First-principles data

trigonal ZrNb2ReS8 [P3m1, #156], [1-100]–[11-20] shear strain: +2.25% by rev-vdW-DF2 → calculated bandgap energy 0.00 eV
monoclinic C4H10Se [P21, #4], P = 4 GPa by HSE06+D3(BJ) → calculated bandgap energy 4.40 eV